Computed values

Compound; Case; Functional; Remark; Classical capture barrier from the configuration-coordinate curves (hole capture at charge 0) [eV]; Marcus capture barrier (hole capture at charge 0) [eV]
monoclinic HfO2; H at an interstitial site paired with an Al atom occupying a Hf lattice site (H_{i}–Al_{Hf}), total spin moment of 1 μB in the +1 charge state and 0 μB in the 0 charge state; DD-r2SCAN; "the same atoms are lower as another defect; the host also self-traps holes; from an extrapolated curve; such barriers missed their lab check, and real ones can be far lower"; 0.01; 0.02